First-principles data

In3Al2As4Sb in Cm; PBEsol (remark: without LO-TO splitting); maximum zone-center phonon frequency (no LO-TO splitting): 343 1/cm
MgAu, slab cut parallel to the (110) plane, about 9 Å thick, with Zn for the outermost Mg; PBEsol; average DOS within approximately ±0.2 eV of the Fermi level: 0.357 states/eV per atom